{"formula": "adsorbate-free Cu(100) surface", "case": "ordered monolayer of the carboxylic acid C19H38O2 (R-COOH → RCOO* + ½ H2, R = octadecyl), 4.51 molecules per nm², 2 per cell", "xc": "optB88-vdW on rev-vdW-DF2 geometries", "remark": "not checked against measurements", "ΔE_rxn per molecule (vs uncoated surface + gas, negative if favourable) [eV]": -3.14}
{"formula": "bare Ru(0001)", "case": "ordered monolayer of the amine C4H11N (R-NH2 → RNH2*, R = butyl), 5.29 molecules per nm², 1 per cell", "xc": "optB88-vdW on rev-vdW-DF2 geometries", "remark": "not checked against measurements", "ΔE_rxn per molecule (vs uncoated surface + gas, negative if favourable) [eV]": -1.39}
{"formula": "adsorbate-free Co(0001) surface", "case": "ordered monolayer of the amine C12H27N (R-NH2 → RNH2*, R = dodecyl), 5.44 molecules per nm², 2 per cell", "xc": "rev-vdW-DF2", "remark": "not checked against measurements", "ΔE_rxn per molecule (vs uncoated surface + gas, negative if favourable) [eV]": -1.63, "reaction energy per unit area relative to the uncoated surface and gas-phase molecules (negative = favorable) [eV/nm²]": -8.8, "work function of the bare surface [eV]": 5.23}
{"formula": "adsorbate-free Ta(110) surface", "case": "ordered monolayer of the phosphonic acid C18H39O3P (R-PO(OH)2 → RPO3H* + ½ H2, R = octadecyl), 4.35 molecules per nm², 1 per cell", "xc": "optB88-vdW on rev-vdW-DF2 geometries", "remark": "not checked against measurements", "ΔE_rxn per molecule (vs uncoated surface + gas, negative if favourable) [eV]": -5.25}
{"formula": "hydroxylated α-quartz SiO₂(0001) (9.7 geminal silanols/nm²)", "case": "ordered monolayer of the silanetriol C10H7F17O3Si (O-H* + R-Si(OH)3 → O-Si(OH)2R* + H2O, R = 1H,1H,2H,2H-perfluorodecyl), 3.25 molecules per nm², 2 per cell", "xc": "r2SCAN+rVV10 on rev-vdW-DF2 geometries", "remark": "not checked against measurements; the silanes aren't cross-linked", "ΔE_rxn per molecule (vs uncoated surface + gas, negative if favourable) [eV]": -1.03}
{"formula": "hydroxyl-terminated α-Al₂O₃(0001) (bridging OH, 15.3 nm⁻²)", "case": "ordered monolayer of the silanetriol C4H12O3Si (O-H* + R-Si(OH)3 → O-Si(OH)2R* + H2O, R = butyl), 5.11 molecules per nm², 1 per cell", "xc": "BEEF-vdW on rev-vdW-DF2 geometries", "remark": "not checked against measurements; the silanes aren't cross-linked", "ΔE_rxn per molecule (vs uncoated surface + gas, negative if favourable) [eV]": 0.35}
{"formula": "pristine (-111) facet of monoclinic-phase HfO₂", "case": "ordered monolayer of the phosphonic acid C2H7O3P (R-PO(OH)2 → RPO3H* + H*, R = ethyl, H* on a surface anion), 4.58 molecules per nm², 2 per cell", "xc": "optB88-vdW on rev-vdW-DF2 geometries", "remark": "not checked against measurements; a proton has passed between the heads, so the equation gives their average form", "ΔE_rxn per molecule (vs uncoated surface + gas, negative if favourable) [eV]": -3.07}
{"formula": "adsorbate-free Ag(111) surface", "case": "ordered monolayer of the thiol C11H24S (R-SH → RS* + ½ H2, R = undecyl), 3.97 molecules per nm², 2 per cell", "xc": "optB88-vdW on rev-vdW-DF2 geometries", "remark": "not checked against measurements; without the metal adatoms that real thiolates bind", "ΔE_rxn per molecule (vs uncoated surface + gas, negative if favourable) [eV]": -1.93}
{"formula": "adsorbate-free anatase TiO₂(101)", "case": "ordered monolayer of the alcohol C18H38O (R-OH → RO* + H*, R = octadecyl, H* on a surface anion), 5.17 molecules per nm², 2 per cell", "xc": "r2SCAN+rVV10 on rev-vdW-DF2 geometries", "remark": "not checked against measurements; protons moved, so the layer isn't quite the equation's product", "ΔE_rxn per molecule (vs uncoated surface + gas, negative if favourable) [eV]": -2.57}
{"formula": "bare wurtzite ZnO(10-10)", "case": "ordered monolayer of the thiol C18H38S (R-SH → RS* + H*, R = octadecyl, H* on a surface anion), 2.98 molecules per nm², 1 per cell", "xc": "rev-vdW-DF2", "remark": "not checked against measurements", "ΔE_rxn per molecule (vs uncoated surface + gas, negative if favourable) [eV]": -3.32, "reaction energy per unit area relative to the uncoated surface and gas-phase molecules (negative = favorable) [eV/nm²]": -9.9}
{"formula": "adsorbate-free Mo(110) surface", "case": "ordered monolayer of the amine C8H19N (R-NH2 → RNH2*, R = octyl), 4.09 molecules per nm², 2 per cell", "xc": "rev-vdW-DF2", "remark": "not checked against measurements", "ΔE_rxn per molecule (vs uncoated surface + gas, negative if favourable) [eV]": -1.64, "reaction energy per unit area relative to the uncoated surface and gas-phase molecules (negative = favorable) [eV/nm²]": -6.7, "work function of the bare surface [eV]": 4.84}
{"formula": "H-terminated Si(100)-(2×1) (one H per dimer atom)", "case": "ordered monolayer of the alkene C12H7F17 (Si-H* + R-CH=CH2 → Si-CH2CH2R*, R = 1H,1H,2H,2H-perfluorodecyl), 2.26 molecules per nm², 2 per cell", "xc": "optB88-vdW on rev-vdW-DF2 geometries", "remark": "not checked against measurements", "ΔE_rxn per molecule (vs uncoated surface + gas, negative if favourable) [eV]": -2.54}